Calculated properties

HfO2 (hafnium(IV) oxide) in Pca21, no. 29, C–H defect pair (C_{O}–H_{i}), charge +1, at a 3-fold site of O, C1 symmetry, local vibrational mode: the highest of 4, mainly a stretch of C-H by r2SCAN → isotope shift of the harmonic wavenumber (D in place of the defect's H) -817.6 cm-1, harmonic H/D wavenumber ratio (D in place of the defect's H) 1.365, isotope shift of the harmonic wavenumber (¹³C in place of ¹²C at the defect's C) -8.2 cm-1
alpha-quartz germanium(IV) oxide, F–Y defect pair (F_{O}–Y_{Ge}), charge +1, spin 1/2, about C1 symmetry, nucleus: Ge with 4 O at 1.73 to 1.74 Å, 3.6 Å from the atom with the most spin by r2SCAN on HSE06 geometries (remark: the isotropic part lacks core polarization) → isotropic ⁷³Ge hyperfine coupling a 0.94 MHz, axial ⁷³Ge hyperfine coupling b (A∥ = a + 2b) -0.06 MHz
hexagonal boron nitride, O–O defect pair (O_{N}–O_{N}), at the measured lattice, charge -1, spin 1/2, about C1 symmetry, nucleus: B with 3 N at 1.44 to 1.48 Å, 3.47 Å from the atom with the most spin by HSE06 (remark: in a test radical the isotropic part was over 25% off the all-electron value) → principal ¹¹B hyperfine value (smallest in size) 0.72 MHz, principal ¹¹B hyperfine value (middle in size) 1.99 MHz, principal ¹¹B hyperfine value (largest in size) 7.99 MHz, core-polarization part of the isotropic ¹¹B hyperfine coupling -3.74 MHz
non-crystalline In–Ga–Zn oxide with [In]:[Ga]:[Zn] = 4:1:1, 12 Ga atoms, pristine, quenched model 5 by HSE06 on r2SCAN geometries (remark: such values missed their lab check; a learned potential made the glass) → mean size of the quadrupole coupling C_Q of ⁷¹Ga (over all) 14.7 MHz, mean size of the quadrupole coupling C_Q of ⁷¹Ga (over the 7 bonded to 4 O) 14.7 MHz, mean size of the quadrupole coupling C_Q of ⁷¹Ga (over the 5 bonded to 5 O) 14.6 MHz
Si(100)-(2×1), with one H on each dimer atom, etch step (*Si)2(*SiH)SiH → the surface without it + SiH2(g) (SiH2 leaving, with its neighbour's H), 1.18 nm² cell by r2SCAN+rVV10 (remark: the saddle covers only part of the step) → change in the cell's outward dipole (at the transition state, from the surface before the step) 0.01 e Å, Hirshfeld charge of the reacting H atom (at the transition state) -0.06 e
gaseous BeH2, name: beryllium dihydride by G0W0@ωB97X-D3(BJ)//ωB97X-D3(BJ) (remark: not checked against measurements) → binding energy of occupied level 2 (counted from the highest, with levels of like energy grouped) 13.2 eV
non-crystalline In–Ga–Zn oxide with [In]:[Ga]:[Zn] = 1:3:6, Ga atom (bonded to 4 O; 3.74 Å from the defect) at an O vacancy holding one H (charge +1; as H on metal; the missing O was bonded to 2 Ga and 2 Zn; nearest metals Zn at 1.8 Å, Ga at 1.9 Å, Ga at 2.4 Å, Zn at 2.4 Å and Ga at 3.5 Å) by HSE06 on r2SCAN geometries (remark: such values missed their lab check; a learned potential made the glass) → quadrupole coupling C_Q of ⁷¹Ga 17.9 MHz
4H-carborundum, As–Si defect pair (As_{Si}–Si_{C}), 4H polytype, charge 0, spin 1/2, on the hexagonal site of C and the quasi-cubic site of Si, about Cs symmetry, nucleus: As with 3 C at 1.97 to 1.98 Å and 1 Si at 2.21 Å, part of the defect and with the most spin by DD-PBE0 on HSE06 geometries (remark: this charge is never the stable one) → quadrupole coupling eQVzz/h of ⁷⁵As -148 MHz, net spin on the atom (in its Voronoi cell) 0.153 electrons
aqueous-phase reaction between NH2OH and GeH(OH)2(GeH3) forming GeH(OH)2(ONH2) and GeH4, 1 molar in pure water, molecules treated as undissociated, explicit solvent omitted by PBE0-D3(BJ)/SMD//B3LYP-D4 (remark: checked against only a few measurements) → Gibbs energy of reaction at 25 °C 2.5 kJ/mol
amorphous In-Zn oxide (In:Zn = 1:5), O atom (of those within 4 Å) whose 1s level changes most at an O vacancy (charge 0) by HSE06 on r2SCAN geometries (remark: such values missed their lab check; a learned potential made the glass; some sites may ionize in a larger cell; some sites include a lasting rearrangement of the glass) → size of the quadrupole coupling C_Q of ¹⁷O (mean over 24 sites) 2.51 MHz, size of the quadrupole coupling C_Q of ¹⁷O (lowest of 24 sites) 0.86 MHz, size of the quadrupole coupling C_Q of ¹⁷O (highest of 24 sites) 4.46 MHz, scatter (1σ) of the size of the quadrupole coupling C_Q of ¹⁷O (over 24 sites) 1.13 MHz, size of the quadrupole coupling C_Q of ¹⁷O (mean over the 9 sites where it's bonded to 1 In and 3 Zn) 2.34 MHz, size of the quadrupole coupling C_Q of ¹⁷O (mean over the 8 sites where it's bonded to 4 Zn) 2.42 MHz
PdSi (palladium monosilicide) in Pnma, no. 62, isolated 1.84 nm thick (001) slab, [010] transport at 300 K, 24 atomic layers, two Si-terminated surfaces with an as-cut outer Si–Pd interlayer distance of 0.73 Å by PBEsol + non-self-consistent spin-orbit coupling on rescaled r2SCAN geometries (remark: not checked against measurements) → ballistic conductance per width 11.3 G₀/nm, ballistic conductance per cross-sectional area 0.478 ×10¹⁵ S/m², ratio to the bulk's ballistic conductance per area 0.971, ratio to the bulk's conductivity (at the same constant relaxation time) 0.788
a parallel bilayer of CdI2-type CaCl2 in AbC BcA stacking, sites lettered from the bottom, anions in capitals by optB86b-vdW (remark: not checked against measurements) → energy relative to AbC AbC stacking -11.57 meV per unit cell, interlayer spacing between the facing atomic planes 2.894 Å, interlayer shear mode of rigid layers 24.5 cm-1, interlayer breathing mode of rigid layers 39.9 cm-1